{"compound": "amorphous In-Ga-Zn oxide (In:Ga:Zn = 2:1:1)", "system": "O atom (bonded to 1 In, 2 Ga and 1 Zn at 1.90 to 2.27 Å), defect-free, quenched sample 7", "method": "HSE06 on r²SCAN geometries", "remark": "such values missed their lab check; a learned potential made the glass", "¹⁷O quadrupole coupling constant (C_Q) [MHz]": 4.45}
{"compound": "amorphous InGaZnO_x (In/Ga/Zn molar ratio 3/1/1)", "system": "O atom (bonded to 3 In; to 3 In and 1 Ga without the defect; 1.75 Å from the defect) at interstitial H (charge -1; as a hydroxyl; nearest metals Ga at 2.5 Å, In at 2.7 Å, In at 3.0 Å, In at 3.0 Å and In at 3.3 Å)", "method": "HSE06 on r²SCAN geometries", "remark": "such values missed their lab check; a learned potential made the glass; it may ionize in a larger cell; metals trap two of the electrons, and in HSE06 such forms are almost never as stable as charge +1; includes a lasting rearrangement of the glass", "¹⁷O quadrupole coupling constant (C_Q) [MHz]": 3.50}
{"compound": "glassy InGaZnO4", "system": "O atom (bonded to 2 Ga and 1 Zn; 3.36 Å from the defect) at interstitial H (charge -1; as a hydroxyl; nearest metals Zn at 2.4 Å, Ga at 2.5 Å, Ga at 2.5 Å, In at 2.7 Å and Zn at 3.2 Å)", "method": "LAK on r²SCAN geometries", "remark": "such values missed their lab check; a learned potential made the glass; metals trap two of the electrons, and in HSE06 such forms are almost never as stable as charge +1; includes a lasting rearrangement of the glass", "¹⁷O quadrupole coupling constant (C_Q) [MHz]": 5.35}
{"compound": "amorphous InGaZnO_x (In/Ga/Zn molar ratio 1/3/2)", "system": "O atom (bonded to 1 In and 2 Ga; 2.45 Å from the defect) at an O vacancy holding two H (charge +2; as one H on metal and a hydroxyl; the missing O was bonded to 2 In and 1 Ga; nearest metals Ga at 1.9 Å, In at 2.1 Å, In at 2.2 Å, Ga at 3.2 Å and Ga at 3.2 Å)", "method": "HSE06 on r²SCAN geometries", "remark": "such values missed their lab check; a learned potential made the glass", "¹⁷O quadrupole coupling constant (C_Q) [MHz]": 5.98}
{"compound": "amorphous InGaZnO_x (In/Ga/Zn molar ratio 2/2/1)", "system": "O atom (bonded to 3 In; to 4 In without the defect; 3.84 Å from the defect) at interstitial H (charge +1; as a hydroxyl; nearest metals Ga at 2.4 Å, Zn at 2.5 Å, Ga at 2.5 Å, Ga at 2.8 Å and In at 2.9 Å)", "method": "HSE06 on r²SCAN geometries", "remark": "such values missed their lab check; a learned potential made the glass; includes a lasting rearrangement of the glass", "¹⁷O quadrupole coupling constant (C_Q) [MHz]": 4.62}
{"compound": "amorphous InGaZnO_x (In/Ga/Zn molar ratio 10/1/1)", "system": "O atom (bonded to 3 In at 2.05 to 2.21 Å), defect-free, quenched sample 1", "method": "HSE06 on r²SCAN geometries", "remark": "such values missed their lab check; a learned potential made the glass", "¹⁷O quadrupole coupling constant (C_Q) [MHz]": 5.98}
{"compound": "amorphous InGaZnO_x (In/Ga/Zn molar ratio 1/2/1)", "system": "O atom (bonded to 1 In, 1 Ga and 2 Zn; 3.77 Å from the defect) at interstitial H (charge -1; as a hydroxyl; nearest metals Zn at 2.4 Å, Ga at 2.5 Å, Zn at 2.6 Å, Ga at 2.7 Å and Zn at 2.7 Å)", "method": "r2SCAN", "remark": "such values missed their lab check; a learned potential made the glass; it may ionize in a larger cell; metals trap two of the electrons, and in HSE06 such forms are almost never as stable as charge +1", "¹⁷O quadrupole coupling constant (C_Q) [MHz]": -2.24, "quadrupole asymmetry parameter η": 0.71}
{"compound": "amorphous InGaZnO_x (In/Ga/Zn molar ratio 4/1/1)", "system": "O atom (bonded to 2 In and 1 Zn; 3.89 Å from the defect) at interstitial H (charge -1; as a hydroxyl; nearest metals In at 2.4 Å, Zn at 2.6 Å, In at 2.8 Å, In at 2.8 Å and In at 3.1 Å)", "method": "HSE06 on r²SCAN geometries", "remark": "such values missed their lab check; a learned potential made the glass; metals trap two of the electrons, and in HSE06 such forms are almost never as stable as charge +1; includes a lasting rearrangement of the glass", "¹⁷O quadrupole coupling constant (C_Q) [MHz]": 4.61}